According to DD-PBE0 on HSE06 geometries, the C_B–C_B complex in BN (boron nitride) [F4̄3m, no. 216] (charge -1, spin 1/2, about C1 symmetry, nucleus: B with 4 N at 1.49 to 1.59 Å, 2.81 Å from the atom with the most spin) (remark: this charge is never the stable one) has an isotropic hyperfine parameter a for ¹¹B of -8.79 MHz, a ¹¹B anisotropic hyperfine constant b (A∥ = a + 2b) of 1.44 MHz, a ¹¹B quadrupolar coupling constant CQ of -0.85 MHz and a Voronoi spin population of the atom of 0.004 electrons.